DFT results

| formula | system | theory | remark | intensity-weighted harmonic frequency ΣI_iω_i/ΣI_i [cm⁻¹] |
|---|---|---|---|---|
| hydroxylated α-Al2O3(0001), with 15.3 bridging OH per nm² | band of the bend of OH bonded to two Al (the 2nd highest in wavenumber of 3 such; 2 modes per cell) at the reacting site after the step O-H* + MoF6 → O-MoF5* + HF, 1.4 nm² cell | PBEsol | such values missed their lab check in r2SCAN+rVV10; the product may have lower forms | 824 |
| silicon (001) (clean, 2x1 reconstruction) | band of the bend of SiH bonded to three Si (2 modes per cell) at the reacting site after the step SiH3Cl(g) → SiH2Cl* + H* (at the two atoms of one dimer (bare Si and bare Si)), 2.4 nm² cell | PBEsol | the product may have lower forms | 579 |